Calculated properties

crystal; space group; system; functional; remark; result
gas-phase dissociative ionization e⁻ + WCpH2 → WCpH + H⁺ + 2 e⁻; -; -; ωB97M-V//ωB97X-D3(BJ); "not checked against measurements; a ground state's spin is unsure"; 0 K thermochemical limit for the reaction 16.56 eV
hydrogen–vacancy complex (one H in V_O) in amorphous InGaZnO4 quenched at a rate of 270 K ps⁻¹; -; charge -1, with H bonded to Zn at 1.66 Å, In at 1.93 Å, and 2.39 Å from the nearest O; r²SCAN; "a learned potential made the glass; this method's wavenumbers just missed their lab check"; "highest harmonic wavenumber of H 1398 cm^-1; net Bader charge of H -0.44 e"
alpha-quartz GeO2; P3121; interstitial F; r2SCAN with HSE06 band edges; "a lower state may be missing; the guest may have taken a host atom's site; a further charge may be stable"; most positive stable charge 2 e
a-InGaZnO (In:Ga:Zn = 3:1:1); -; O atom (bonded to 4 In at 2.07 to 2.33 Å), defect-free, quenched sample 1; LAK on r2SCAN geometries; "such values missed their lab check; a learned potential made the glass"; nuclear quadrupole coupling constant C_Q of ¹⁷O -1.66 MHz
Mo(110)-(2×1) with 0.5 ML of O in threefold hollow sites; -; "C atom (bonded to 3 H and C; one of 3 alike) of intact adsorbed tBuCOOH, coverage 0.89 per nm²"; RPBE ΔSCF on r2SCAN+rVV10 geometries; "not checked against measurements; the hole is probably overscreened in this small cell; a charge-transfer final state, so the main line may lie higher"; core-level C 1s binding-energy shift (relative to C bonded to 3 H and C in gaseous tBuCOOH, after adding the adsorbate-free surface's work function) -0.11 eV
gaseous ZnHCl; -; name: chlorohydridozinc; ωB97X-D3(BJ); -; zero-point vibrational energy 0.207 eV
amorphous SiO2 with 4.1 OH per nm²; -; "MoO2Cl2 adsorbed on a full inhibitor layer of aniline (bound by aniline + OH* → C6H6N* + H2O; 3.4 per nm²), 1.45 nm² cell"; transition-state theory on optB88-vdW//r2SCAN+rVV10; "not checked against measurements; one patch of a glass that a learned potential made; the slab has a lower form; with estimated vibrations"; "Arrhenius activation energy Ea,des for desorption of the intact molecule, T = 400 °C 0.56 eV; log10 of the rate constant for non-dissociative desorption in s⁻¹ at 250 °C 11.0; log10 of the rate constant for non-dissociative desorption in s⁻¹ at 400 °C 12.2; log10 of the rate constant for non-dissociative desorption in s⁻¹ at 550 °C 13.0"
bare TiN(100); -; inhibitor layer of (dimethylamino)trimethylsilane (bound by SiMe3(NMe2) → SiC5H14N* + ½ H2), 1.78 nm² cell; r2SCAN+rVV10; "this method missed its lab check on layers' densities and losses; its electronic state is in doubt; this layer may not form"; saturation coverage, until sites run out or further molecules gain over 0.5 eV less than the first 2.2 molecules per nm²